We ran r²SCAN+rVV10 on LaSbOTe₂ (P4/nmm) and found that its Sb quadrupolar coupling constant C_Q (absolute value) is 73.5 MHz, its frequency of the uppermost Sb NQR line is 22.0 MHz, its electric field gradient V_zz at O is 0.47 ×10²¹ V/m², its (V_xx − V_yy)/V_zz at the O site is 0.00, its O quadrupolar coupling constant C_Q (absolute value) is 0.292 MHz and its frequency of the uppermost O NQR line is 0.088 MHz.
When Y5Mo2C7 (Cmmm) is calculated with r2SCAN meta-GGA (remark: metallic, and in good metals electrons carry most of the heat), the Pugh's ductility index (B/G) is 1.81, the longitudinal elastic wave velocity (v_l) is 6.65 km/s, the transverse elastic wave velocity v_t is 3.75 km/s, the mean sound speed is 4.17 km/s, the Θ_D is 508 K and the minimum lattice thermal conductivity is 1.3 W/m-K.
When TlCeZnTe₃ (Cmcm) is calculated with r²SCAN+rVV10, the maximum sphere-projected spin moment is 1.05 μB and the energy of the most stable non-altermagnetic spin configuration with respect to the most stable altermagnetic one is -1.3 meV per magnetic atom.
We ran r²SCAN+U+rVV10 on CoH2Br2 (C2/m) and found that its electron effective mass m* is 13.00 m_0.